Formula	Case	Theory	Remark	Reverse H/D kinetic isotope effect at 125 °C	Reverse H/D kinetic isotope effect at 400 °C
vacant O site near the boundary between non-crystalline ZrO₂ and non-crystalline Al₂O₃	1.9 Å into the amorphous Al2O3 from interface 1, total charge +1, reaction: H in the O vacancy → the vacancy + H on a nearby anion	r2SCAN + harmonic transition-state theory	one path at one site in one model; the products have a lower arrangement; only H's modes are counted; no tunnelling; not checked against measurements	3.9	2.3
a regular Ga-O bond near the interface of amorphous Al2O3 on β-Ga2O3(-201)	1.8 Å into the β-Ga2O3 from interface 1, total charge 0, reaction: Ga-O + H2 → Ga-H + H-O	r2SCAN + harmonic transition-state theory	one path at one site in one model; an end point may not be fully relaxed; the products have a lower arrangement; only H's modes are counted; no tunnelling; not checked against measurements	2.0	1.6
vacant O site near the boundary between non-crystalline Al₂O₃ and non-crystalline InGaZn₄O₇	1.4 Å into the amorphous InGaZn4O7 from interface 2, total charge 0, reaction: the O vacancy + H2 → 2 H on its cations	r2SCAN + harmonic transition-state theory	one path at one site in one model; only H's modes are counted; no tunnelling; not checked against measurements	1.5	1.4
a regular O atom near the interface of amorphous Al2O3 on amorphous InGa3Zn2O8	0.4 Å into the amorphous Al2O3 from interface 2, total charge +1, reaction: O-H → H on another O, sought towards the channel's middle	r2SCAN + harmonic transition-state theory	one path at one site in one model; only H's modes are counted, with one too many at the saddle; no tunnelling; not checked against measurements	2.3	1.6
host O atom near the interface of a-SiO₂ on a-InGaZnO₄	5.6 Å into the amorphous SiO2 from interface 1, total charge +1, reaction: O-H → H on another O, sought towards the channel's middle	r2SCAN + harmonic transition-state theory	one path at one site in one model; the products have a lower arrangement; only H's modes are counted; no tunnelling; not checked against measurements	3.4	2.2
an O vacancy near the interface of amorphous HfO2 on amorphous InGaZn4O7	1.8 Å into the amorphous HfO2 from interface 1, total charge +2, reaction: H in the O vacancy + H on a nearby anion → the vacancy + H2	r2SCAN + harmonic transition-state theory	one path at one site in one model; may include a change elsewhere in the stack; only H's modes are counted, with one too many at the saddle; no tunnelling; not checked against measurements	1.1	1.2
vacant O site near the boundary between non-crystalline Al₂O₃ and non-crystalline InGaZnO₄	0.4 Å into the amorphous Al2O3 from interface 2, total charge +1, reaction: H in the O vacancy → the vacancy + H on a nearby anion	r2SCAN + harmonic transition-state theory	one path at one site in one model; the products have a lower arrangement; only H's modes are counted; no tunnelling; not checked against measurements	4.3	2.4
silicon dangling bond with two Si neighbors and one O neighbor, near the interface between Si(001) and HfO₂	0.6 Å into the Si from interface 2, the lower (001) face of Si against HfO2, total charge 0, reaction: Si-H + H′2 → Si-H′ + HH′	r2SCAN + harmonic transition-state theory	one path at one site in one model; the products have a lower arrangement; only H's modes are counted; no tunnelling; the same calculation in HSE06 missed its lab check	3.2	2.3